Calculated properties

DFT (LDA) run on AlCrGaInO6 (#146) finished: net magnetization = 0.3 μB/atom
HISS run on FeCoSi (P-62m), (10-10) surface, 15.2 Å film finished: net magnetization = 1.3 μB/atom